r2SCAN run on orthorhombic LaPt5Sn2 [Immm, orthorhombic] finished: Pt–Sn nearest-neighbor distance = 2.59 Å, La–Pt nearest-neighbor distance = 3.27 Å
r2SCAN run on orthorhombic LaMg3Pt3Y2 [Amm2, orthorhombic] finished: Mg–Pt nearest-neighbor distance = 2.68 Å, Y–Pt nearest-neighbor distance = 3.01 Å, La–Pt nearest-neighbor distance = 3.05 Å
r2SCAN run on orthorhombic CoPt2Sc3 [Cmmm, orthorhombic] finished: Sc–Co nearest-neighbor distance = 2.76 Å, Sc–Pt nearest-neighbor distance = 2.80 Å
r2SCAN run on orthorhombic CuLa2RhZn4 [Amm2, orthorhombic] finished: Cu–Zn nearest-neighbor distance = 2.54 Å, La–Rh nearest-neighbor distance = 2.63 Å, Rh–Zn nearest-neighbor distance = 2.63 Å, La–Cu nearest-neighbor distance = 2.80 Å
r2SCAN run on orthorhombic B2O6PbZn2 [Pccn, orthorhombic] finished: B–O nearest-neighbor distance = 1.37 Å, Zn–O nearest-neighbor distance = 1.94 Å, Pb–O nearest-neighbor distance = 2.29 Å
r2SCAN+rVV10 run on monoclinic Ca2MgSn3Te6 [C2/m, monoclinic] finished: Mg–Te nearest-neighbor distance = 2.98 Å, Sn–Te nearest-neighbor distance = 3.09 Å, Ca–Te nearest-neighbor distance = 3.15 Å
r2SCAN run on orthorhombic CaCuZn [Imm2, orthorhombic] finished: Cu–Zn nearest-neighbor distance = 2.54 Å, Ca–Cu nearest-neighbor distance = 3.01 Å, Ca–Zn nearest-neighbor distance = 3.03 Å
r2SCAN run on tetragonal Au4Cu3Pd [P4/mmm, tetragonal] finished: Cu–Au nearest-neighbor distance = 2.66 Å, Pd–Au nearest-neighbor distance = 2.82 Å
r2SCAN run on Na4LiReO6 [C2/m] finished: Re–O nearest-neighbor distance = 1.86 Å, Li–O nearest-neighbor distance = 2.09 Å, Na–O nearest-neighbor distance = 2.26 Å
r2SCAN run on Sc3Zr3RhTe2 [P-62m] finished: Sc–Rh nearest-neighbor distance = 2.64 Å, Zr–Te nearest-neighbor distance = 3.00 Å
r2SCAN+rVV10 run on Rb3Sm2TbTe6 [C2/m] finished: Tb–Te nearest-neighbor distance = 3.11 Å, Sm–Te nearest-neighbor distance = 3.15 Å, Rb–Te nearest-neighbor distance = 3.61 Å
r2SCAN+rVV10 run on monoclinic AsBa4Br2Se [P2/m, monoclinic] finished: Ba–As nearest-neighbor distance = 3.19 Å, Ba–Se nearest-neighbor distance = 3.25 Å, Ba–Br nearest-neighbor distance = 3.39 Å
r2SCAN run on rhombohedral C3Fe17Tb2 [R-3m, rhombohedral] finished: Fe–C nearest-neighbor distance = 1.89 Å, dNN(Fe–Fe) = 2.41 Å, Tb–C nearest-neighbor distance = 2.52 Å
r2SCAN run on hexagonal C2GePTa4 [P-6m2, hexagonal] finished: Ta–C nearest-neighbor distance = 2.20 Å, Ta–P nearest-neighbor distance = 2.56 Å, Ta–Ge nearest-neighbor distance = 2.68 Å
r2SCAN run on Tl2Pb2NpO6 [C2/m] finished: Np–O nearest-neighbor distance = 2.00 Å, Pb–O nearest-neighbor distance = 2.34 Å, Tl–O nearest-neighbor distance = 2.65 Å
r2SCAN run on orthorhombic AlHfIr [Pnma, orthorhombic] finished: Ir–Al nearest-neighbor distance = 2.53 Å, Hf–Ir nearest-neighbor distance = 2.64 Å
r2SCAN+rVV10 run on Cs3Tm2BiTe6 [C2/m] finished: Tm–Te nearest-neighbor distance = 3.07 Å, Bi–Te nearest-neighbor distance = 3.14 Å, Cs–Te nearest-neighbor distance = 3.73 Å
r2SCAN+rVV10 run on monoclinic Au2BrH3Rb6 [C2/m, monoclinic] finished: Rb–H nearest-neighbor distance = 2.82 Å, dNN(Au–Au) = 2.89 Å, Rb–Br nearest-neighbor distance = 3.33 Å
r2SCAN run on trigonal CaO2Zn [P3121, trigonal] finished: Zn–O nearest-neighbor distance = 1.92 Å, Ca–O nearest-neighbor distance = 2.28 Å
r2SCAN run on monoclinic Ba8GeIn2 [C2/m, monoclinic] finished: Ba–Ge nearest-neighbor distance = 3.42 Å, Ba–In nearest-neighbor distance = 3.56 Å
r2SCAN run on tetragonal Mg3PdZn2 [P4/mmm, tetragonal] finished: Mg–Pd nearest-neighbor distance = 2.73 Å, Mg–Zn nearest-neighbor distance = 2.80 Å
r2SCAN run on monoclinic Ge2MgO6Sr [C2/c, monoclinic] finished: Ge–O nearest-neighbor distance = 1.72 Å, Mg–O nearest-neighbor distance = 2.07 Å, Sr–O nearest-neighbor distance = 2.52 Å
r2SCAN run on trigonal BrF2N3Sr6 [P-3m1, trigonal] finished: Sr–N nearest-neighbor distance = 2.59 Å, Sr–F nearest-neighbor distance = 2.77 Å, Sr–Br nearest-neighbor distance = 3.24 Å
r2SCAN run on K3AuPb4 [Pmmn] finished: Au–Pb nearest-neighbor distance = 2.90 Å, K–Au nearest-neighbor distance = 3.32 Å
r2SCAN run on NbP2O7 [P21] finished: P–O nearest-neighbor distance = 1.50 Å, Nb–O nearest-neighbor distance = 2.00 Å
r2SCAN+rVV10 run on monoclinic Te3W [P21/c, monoclinic] finished: W–Te nearest-neighbor distance = 2.65 Å
r2SCAN run on TiRh [P4/mmm] finished: Ti–Rh nearest-neighbor distance = 2.69 Å
r2SCAN run on triclinic CaLiO9P3 [P-1, triclinic] finished: P–O nearest-neighbor distance = 1.49 Å, Li–O nearest-neighbor distance = 1.99 Å, Ca–O nearest-neighbor distance = 2.33 Å
r2SCAN run on monoclinic O6Pb2PtPu [C2/m, monoclinic] finished: Pu–O nearest-neighbor distance = 1.87 Å, Pt–O nearest-neighbor distance = 2.01 Å, Pb–O nearest-neighbor distance = 2.53 Å
r2SCAN+rVV10 run on monoclinic Cs3SbS4·H2O [P21/c, monoclinic] finished: O–H nearest-neighbor distance = 0.99 Å, H–S nearest-neighbor distance = 2.18 Å, Sb–S nearest-neighbor distance = 2.33 Å, Cs–O nearest-neighbor distance = 3.21 Å
r2SCAN run on orthorhombic CdF6KPd [Imma, orthorhombic] finished: Pd–F nearest-neighbor distance = 1.95 Å, Cd–F nearest-neighbor distance = 2.16 Å, K–F nearest-neighbor distance = 2.74 Å
r2SCAN+rVV10 run on tetragonal Cl7Cs3Hg2 [I4/mmm, tetragonal] finished: Hg–Cl nearest-neighbor distance = 2.60 Å, Cs–Cl nearest-neighbor distance = 3.43 Å